Simulation summary

monoclinic La3SbO3 [C2/m, No. 12], Zr substituting for La, site 4i at 0.13 0 0.9 by HSE → E(2-/3-) - E_VBM 1.05 eV, E_CBM - E(2-/3-) 0.25 eV
orthorhombic HgCd2SeS2 [Cmc2_1, No. 36], Hg vacancy defect by DD-RSH-CAM → E(4+/2+) - E_VBM 0.16 eV, E_CBM - E(4+/2+) 1.65 eV, E(2+/0) - E_VBM 0.93 eV, E_CBM - E(2+/0) 0.88 eV, E(0/2-) - E_VBM 1.02 eV, E_CBM - E(0/2-) 0.78 eV
3C-SiC [F-43m], vacancy of C next to a vacancy of Si by r²SCAN (remark: v_Si can rearrange into a lower defect) → association energy for Vac(C)^{2+} + Vac(Si)^{-} ⇌ (Vac(C)–Vac(Si))^{+} (isolated defects minus complex) 3.11 eV, association energy for Vac(C)^{+} + Vac(Si)^{-} ⇌ (Vac(C)–Vac(Si))^{0} (isolated defects minus complex) 3.68 eV, association energy for Vac(C)^{0} + Vac(Si)^{-} ⇌ (Vac(C)–Vac(Si))^{-} (isolated defects minus complex) 3.49 eV
hexagonal intermetallic SrLaPd4In2 [P-6m2, No. 187], (0001) face, outermost layer Sr, subsurface Pd by r²SCAN → WF 2.5 eV
diamond cubic Si [Fd-3m], Au on Si's site next to N on Si's site by r²SCAN (remark: at or just beyond a band edge in HSE06) → E(-/2-) - E_VBM 0.94 eV
monoclinic ErMoO4F [P2_1/c, No. 14], S substituting for F by r2SCAN with HSE06 band edges (remark: further charges may be stable) → photoluminescence linewidth at room temperature for recombination of a valence-band hole with the defect in charge state -1 0.64 eV
beta-Ge3N4, N self-interstitial, in equilibrium with the phases into which the crystal would decompose by r2SCAN with HSE06 band edges (remark: further charges may be stable) → defect formation energy at mid-gap 5.03 eV
monoclinic Ba5Si8O21 [C2/c, No. 15], neutral Si vacancy defect, site 8f at 0.19 0.06 0.6, Si-rich by r²SCAN → change in total magnetic moment 0.0 μB
Bi4SeS5 [C2/m], (201) surface, ending in half a plane of Se over S, from the bulk band edges by r2SCAN+rVV10 → E_vac − E_CBM 5.0 eV
tetragonal Zr3GeO8 [I-42m, No. 121], F substituting for O, site 8i at 0.21 0.21 0.41, in the growth that favours it most by r2SCAN with HSE06 band edges (remark: further charges may be stable) → defect formation energy ΔHD,q (q = +1, EF = EV) -2.61 eV, defect formation energy ΔHD,q (q = -1, EF = EV) 6.39 eV
rhombohedral CuFeO3 (copper iron oxide) [R-3, No. 148], (10-11) face, outermost layer O, subsurface Cu, O and Fe, from the bulk band edges by HSE → E_vac − E_CBM 5.5 eV
triclinic AgFeV2O7 (silver iron vanadium oxide) [P-1, No. 2], (001) face, outermost layer O, subsurface Ag by r2SCAN+U → mean in-plane tensile surface stress 0.2 N/m
monoclinic Ca2MnSbO6 [P2_1/m, No. 11] by r2SCAN+U → magnetic moment 0.0 Bohr magnetons per atom
hexagonal La3CuGeSe7 [P6_3, No. 173], Zr substituting for La by r2SCAN+rVV10 with HSE06 band edges → zero-phonon transition energy for hole capture by the q = -3 defect 1.37 eV, lattice relaxation energy for hole capture by the -3 charge state 0.21 eV, average vibrational quantum for hole capture by a center of charge -3 12 meV, classical energy barrier for hole capture by multiphonon emission at charge -3 1.63 eV, PL band maximum ħω_max for radiative capture of a VBM hole in charge state -3 1.16 eV, photoluminescence linewidth at room temperature for recombination of a valence-band hole with the defect in charge state -3 0.25 eV
tetragonal SrMgAsF [P4/nmm, No. 129], (101) face, outermost layer Sr, subsurface MgF by r²SCAN → surface formation energy 0.7 J/m^2
monoclinic ZnSnSbAs [Cc, No. 9], Al substituting for Sn, in the growth that favours it most by r2SCAN+rVV10 with HSE06 band edges → defect formation energy at mid-gap 0.18 eV